When Ga substituting for Ni (GaNi) in NiCaRb$_{2}$F$_{6}$ in Fm$\bar{3}$m, No. 225 (1 out of 4) is calculated with r²SCAN, the net spin magnetisation per cell is 5 Bohr magnetons and the maximum site-projected spin moment is 1.518 Bohr magnetons.